First-principles data

## PdNiSi2 [Pmc21], (010) surface, 5.8 Å film
GGA-PBEsol results
mean density of states in a window of roughly ±0.2 eV centred on E_F: 0.569 states/eV per atom

## (100) Co2NiSi6 surface [Immm], 3.8 Å slab
GGA-PBEsol results
mean density of states in a window of roughly ±0.2 eV centred on E_F: 0.517 states/eV per atom

## MnRh, (110) slab, ≈8-Å-thick layer
revPBE results
mean density of states in a window of roughly ±0.2 eV centred on E_F: 1.019 states/eV per atom
electron spin polarization in an energy window around E_F: 39.97 %
largest atomic spin magnetic moment: 3.694 μ_B

## RuRhCoAl3 [Amm2], (010) surface, 10.3 Å film
GGA-PBEsol results
mean density of states in a window of roughly ±0.2 eV centred on E_F: 0.531 states/eV per atom

## HfTiSi2 [Pmn21]
AM05 results
mean density of states in a window of roughly ±0.2 eV centred on E_F: 0.279 states/eV per atom

## (11-20) La3ScGe3 surface [P-6m2], 7.0 Å slab
r²SCAN results
mean density of states in a window of roughly ±0.2 eV centred on E_F: 0.693 states/eV per atom

## (10-10) MoIr surface [R-3m], 3.9 Å slab
revPBE results
mean density of states in a window of roughly ±0.2 eV centred on E_F: 1.058 states/eV per atom

## NiCu2 [Immm]
GGA-PBEsol results
mean density of states in a window of roughly ±0.2 eV centred on E_F: 0.582 states/eV per atom
average Fermi velocity: 4.561 10⁵ m/s

## (100) NbWSi4 surface [C2/m], 8.0 Å slab
rSCAN results
mean density of states in a window of roughly ±0.2 eV centred on E_F: 0.535 states/eV per atom

## Cu, (111) slab, ≈10-Å-thick layer
GGA-PBE results
mean density of states in a window of roughly ±0.2 eV centred on E_F: 0.324 states/eV per atom

## (010) NbMo surface [Cmmm], 13.6 Å slab
GGA-PBE results
mean density of states in a window of roughly ±0.2 eV centred on E_F: 0.790 states/eV per atom

## Ge [Ia-3]
r²SCAN results
mean density of states in a window of roughly ±0.2 eV centred on E_F: 0.154 states/eV per atom

## CoFe, (110) film, about 8 Å thick, with Ti for the outermost Fe
DFT-LDA results
mean density of states in a window of roughly ±0.2 eV centred on E_F: 0.865 states/eV per atom
electron spin polarization in an energy window around E_F: -23.65 %
largest atomic spin magnetic moment: 2.576 μ_B

## (010) VWSi4 surface [Cmmm], 11.7 Å slab
GGA-PBE results
mean density of states in a window of roughly ±0.2 eV centred on E_F: 0.585 states/eV per atom

## ZrSeTe [P3m1]
PBE+D3(BJ) results
mean density of states in a window of roughly ±0.2 eV centred on E_F: 0.258 states/eV per atom
average Fermi velocity: 4.264 10⁵ m/s

## AcH2 [Fm-3m], (111) surface, 13.5 Å film
DFT-LDA results
mean density of states in a window of roughly ±0.2 eV centred on E_F: 0.329 states/eV per atom

## (110) B2 HfCo surface [Pm-3m], 6.6 Å slab
GGA-PBEsol results
remark: not the ground state; doubtful
mean density of states in a window of roughly ±0.2 eV centred on E_F: 0.717 states/eV per atom
electron spin polarization in an energy window around E_F: -2.30 %
largest atomic spin magnetic moment: 0.174 μ_B

## (100) CaZn2Si2 surface [Imm2], 8.2 Å slab
GGA-PBE results
mean density of states in a window of roughly ±0.2 eV centred on E_F: 0.359 states/eV per atom

## (11-20) NiFe surface [R-3m], 3.8 Å slab
r²SCAN results
mean density of states in a window of roughly ±0.2 eV centred on E_F: 0.763 states/eV per atom
electron spin polarization in an energy window around E_F: -53.95 %
largest atomic spin magnetic moment: 3.122 μ_B

## AuAg, (11-20) slab, about 7 Å thick, with zinc in place of the outermost silver
GGA-PBE results
remark: doubtful
mean density of states in a window of roughly ±0.2 eV centred on E_F: 0.309 states/eV per atom

## (010) MnCoP surface [Pnma], 6.8 Å slab
GGA-PBE results
mean density of states in a window of roughly ±0.2 eV centred on E_F: 0.659 states/eV per atom
electron spin polarization in an energy window around E_F: -14.39 %
largest atomic spin magnetic moment: 3.110 μ_B

## (11-20) NiHI surface [P63/mmc], 4.4 Å slab
vdW-DF results
remark: doubtful
mean density of states in a window of roughly ±0.2 eV centred on E_F: 0.451 states/eV per atom

## (10-10) CuZn surface [R-3m], 3.8 Å slab
GGA-PBE results
remark: doubtful
mean density of states in a window of roughly ±0.2 eV centred on E_F: 0.400 states/eV per atom

## (001) Pt2Mo-type VNi2 surface, 18.8 Å slab
revPBE results
mean density of states in a window of roughly ±0.2 eV centred on E_F: 1.046 states/eV per atom

## (110) Hf3CN2 surface [I4/mmm], 9.2 Å slab
r²SCAN results
mean density of states in a window of roughly ±0.2 eV centred on E_F: 0.180 states/eV per atom

## ZrTiSi2 [Pmn21]
AM05 results
mean density of states in a window of roughly ±0.2 eV centred on E_F: 0.295 states/eV per atom

## (001) Au2AgSn surface [Cmcm], 7.4 Å slab
DFT-LDA results
remark: doubtful
mean density of states in a window of roughly ±0.2 eV centred on E_F: 0.382 states/eV per atom

## rutile VO2
GGA-PBEsol results
mean density of states in a window of roughly ±0.2 eV centred on E_F: 0.478 states/eV per atom
electron spin polarization in an energy window around E_F: 91.89 %
largest atomic spin magnetic moment: 0.814 μ_B

## (100) α-ThSi2-type LaSi2 surface, 8.5 Å slab
GGA-PBE results
remark: doubtful
mean density of states in a window of roughly ±0.2 eV centred on E_F: 0.612 states/eV per atom

## hexagonal close-packed Rh
rSCAN results
mean density of states in a window of roughly ±0.2 eV centred on E_F: 1.593 states/eV per atom

## SnCu, (10-10) film, about 11 Å thick
DFT-LDA results
remark: doubtful
mean density of states in a window of roughly ±0.2 eV centred on E_F: 0.471 states/eV per atom

## (111) antifluorite Ir2P surface, 12.9 Å slab
GGA-PBE results
mean density of states in a window of roughly ±0.2 eV centred on E_F: 0.402 states/eV per atom